ωB97M-V//ωB97X-D3(BJ) gives the reaction CH$_2$FCHF(g) → CH$_2$FCF(g) + H(g) (parent molecule: 1,2-difluoroethyl radical) (remark: not checked against measurements) a D_0 of 3.75 eV.
B2GP-PLYP-D3(BJ)//ωB97X-D3(BJ) gives TaO(NH$_2$)(g) dissociating to TaO(g) and NH$_2$(g) (remark: not checked against measurements) a D_0 of 3.99 eV.
r2SCAN-D4//ωB97X-D3(BJ) predicts that the gas-phase fragmentation of Y(OH) into atomic yttrium and OH (remark: not checked against measurements; an atom's spin-orbit lowering may be too small) has a D_0 of 5.28 eV.
r2SCAN-D4//ωB97X-D3(BJ) predicts that the reaction CClBrI$_2$(g) → CClBrI(g) + I(g) (remark: not checked against measurements) has a D_0 of 1.40 eV.
ωB97M-V//ωB97X-D3(BJ) gives the gas-phase dissociation XeF4 → XeF3 + F (remark: not checked against measurements; unsure, as CCSD(T) disagrees) a D_0 of 2.15 eV.
PBE0-D3(BJ)//ωB97X-D3(BJ) predicts that the gas-phase dissociation Zr(OMe)3(SMe) → Zr(OMe)3 + SMe (remark: not checked against measurements) has a D_0 of 3.57 eV.
CCSD(T)//ωB97X-D3(BJ) predicts that the gas-phase dissociation GeH(SiH3) → Ge(SiH3) + H (remark: not checked against measurements) has a D_0 of 2.90 eV.
B2GP-PLYP-D3(BJ)//ωB97X-D3(BJ) gives SiF(OH)$_3$(g) dissociating to SiF(OH)$_2$(g) and OH(g) (remark: not checked against measurements) a D_0 of 5.83 eV.
B2GP-PLYP-D3(BJ)//ωB97X-D3(BJ) predicts that the gas-phase dissociation AlBr3(py) → AlBr3 + pyridine (py: pyridine) (remark: not checked against measurements) has a D_0 of 1.77 eV.
ωB97M-V//ωB97X-D3(BJ) predicts that the gas-phase dissociation SiH2(OEt)2 → SiH(OEt)2 + H (remark: not checked against measurements) has a D_0 of 4.07 eV.
r2SCAN-D4//ωB97X-D3(BJ) predicts that the gas-phase dissociation SnCl4(NHMe2) → SnCl3(NHMe2) + Cl (remark: not checked against measurements) has a D_0 of 3.30 eV.
r2SCAN-D4//ωB97X-D3(BJ) predicts that the gas-phase dissociation Hacac → acac + H (parent molecule: acetylacetone (enol), acac: the neutral radical of the acetylacetonato ligand) (remark: not checked against measurements) has a D_0 of 3.97 eV.
PBE0-D3(BJ)//ωB97X-D3(BJ) gives the reaction SiCl$_2$Br(g) → SiClBr(g) + Cl(g) (remark: not checked against measurements) a D_0 of 3.00 eV.
CCSD(T)//ωB97X-D3(BJ) gives the reaction SbH$_2$(g) → SbH(g) + H(g) (remark: not checked against measurements) a D_0 of 2.57 eV.
CCSD(T)//ωB97X-D3(BJ) predicts that the gas-phase dissociation AsCl2(NCO) → AsCl(NCO) + Cl (remark: not checked against measurements) has a D_0 of 3.17 eV.
r2SCAN-D4//ωB97X-D3(BJ) gives the gas-phase dissociation NiOI → NiI + O (remark: not checked against measurements; the double hybrid and the other functionals disagree) a D_0 of 4.04 eV.
B2GP-PLYP-D3(BJ)//ωB97X-D3(BJ) predicts that the gas-phase dissociation OsO2Cl2 → OsO2Cl + Cl (remark: not checked against measurements) has a D_0 of 2.57 eV.
r2SCAN-D4//ωB97X-D3(BJ) predicts that the gas-phase dissociation GeF4(thf) → GeF4 + THF (thf: tetrahydrofuran) (remark: not checked against measurements) has a D_0 of 0.65 eV.
ωB97M-V//ωB97X-D3(BJ) predicts that the gas-phase dissociation B(OMe)2 → B(OMe) + OCH3 (remark: not checked against measurements) has a D_0 of 3.44 eV.
ωB97M-V//ωB97X-D3(BJ) gives the gas-phase dissociation HfCpCl2 → HfCpCl + Cl (remark: not checked against measurements; a ground state's spin is unsure; spin-contaminated) a D_0 of 5.17 eV.
ωB97M-V//ωB97X-D3(BJ) predicts that the gas-phase dissociation AlMeCl2 → AlMeCl + Cl (remark: not checked against measurements) has a D_0 of 5.18 eV.
PBE0-D3(BJ)//ωB97X-D3(BJ) gives the gas-phase dissociation InCl(NMe2)2 → InCl(NMe2) + NMe2 (remark: not checked against measurements) a D_0 of 1.99 eV.
ωB97M-V//ωB97X-D3(BJ) predicts that the gas-phase dissociation Ru(CO)3(thf) → Ru(CO)2(thf) + CO (thf: tetrahydrofuran) (remark: not checked against measurements) has a D_0 of 1.46 eV.
r2SCAN-D4//ωB97X-D3(BJ) gives the gas-phase dissociation AlEt3 → AlEt2 + C2H5 (remark: not checked against measurements) a D_0 of 2.96 eV.